{"compound": "Ge4Si3C", "space_group": "Pm", "system": "-2.4% biaxial strain in the (100) plane", "method": "optB88-vdW", "density of states within about 0.2 eV of the Fermi level [states/eV per atom]": 0.137}
{"compound": "VAu", "space_group": "P4/nmm", "method": "HSE06", "density of states within about 0.2 eV of the Fermi level [states/eV per atom]": 0.502, "spin polarisation near the Fermi level [%]": 15.45, "largest spin moment on one atom [μB]": 1.107}
{"compound": "Ta3NbAl4", "space_group": "Pm", "method": "PBEsol", "density of states within about 0.2 eV of the Fermi level [states/eV per atom]": 0.497}
{"compound": "niobium diphosphide (NbP2)", "space_group": "Immm", "method": "vdW-DF", "density of states within about 0.2 eV of the Fermi level [states/eV per atom]": 0.163}
{"compound": "Au2InAl3", "space_group": "P-4m2", "method": "PBEsol", "density of states within about 0.2 eV of the Fermi level [states/eV per atom]": 0.288, "shear modulus (Hill average) [GPa]": 29.65, "Young's modulus (Hill average) [GPa]": 81.29, "elastic constant C11 [GPa]": 139.0, "elastic constant C12 [GPa]": 83.68, "elastic constant C13 [GPa]": 91.74}
{"compound": "W2MnCr3", "space_group": "Amm2", "method": "r2SCAN", "density of states within about 0.2 eV of the Fermi level [states/eV per atom]": 0.821}
{"compound": "W2Mo3N5", "space_group": "P-6m2", "method": "optB88-vdW", "density of states within about 0.2 eV of the Fermi level [states/eV per atom]": 0.573}
{"compound": "Y2ZrAl6", "space_group": "P6/mmm", "method": "MS0", "density of states within about 0.2 eV of the Fermi level [states/eV per atom]": 0.304}
{"compound": "Ir2CuAl", "space_group": "P4/mmm", "method": "PBEsol", "density of states within about 0.2 eV of the Fermi level [states/eV per atom]": 0.938, "mean Fermi velocity [10⁵ m/s]": 3.082, "shear modulus (Hill average) [GPa]": 107.3, "Young's modulus (Hill average) [GPa]": 282.6, "elastic constant C11 [GPa]": 439.1, "elastic constant C12 [GPa]": 120.7}
{"compound": "Pt2Ga2Al", "space_group": "P-3m1", "method": "rSCAN", "density of states within about 0.2 eV of the Fermi level [states/eV per atom]": 0.176}
{"compound": "Ca3GaO", "space_group": "Pm-3m", "system": "+1.6% biaxial strain in the (001) plane", "method": "TM", "density of states within about 0.2 eV of the Fermi level [states/eV per atom]": 0.670}
{"compound": "CdZrIrNi", "space_group": "F-43m", "method": "optB86b-vdW", "density of states within about 0.2 eV of the Fermi level [states/eV per atom]": 0.642, "mean Fermi velocity [10⁵ m/s]": 4.355}
{"compound": "SrPd2Al3", "space_group": "P6/mmm", "system": "on the lattice of SrCu2Al3", "method": "MS-B86bl", "density of states within about 0.2 eV of the Fermi level [states/eV per atom]": 0.595}
{"compound": "Ni4GeSi", "space_group": "P4/mmm", "method": "MS-PBEl", "density of states within about 0.2 eV of the Fermi level [states/eV per atom]": 0.374}
{"compound": "MgAu3", "space_group": "I4/mmm", "system": "lattice fixed to that of TiAu3", "method": "r2SCAN+SOC", "density of states within about 0.2 eV of the Fermi level [states/eV per atom]": 0.274, "mean Fermi velocity [10⁵ m/s]": 12.51}
{"compound": "L12 NbRh3", "system": "+3% equibiaxial strain in (110)", "method": "PBEsol", "density of states within about 0.2 eV of the Fermi level [states/eV per atom]": 0.611, "mean Fermi velocity [10⁵ m/s]": 4.913, "energy relative to the unstrained cell [meV/atom]": 43.91, "mean in-plane stress, positive in tension [GPa]": 15.64}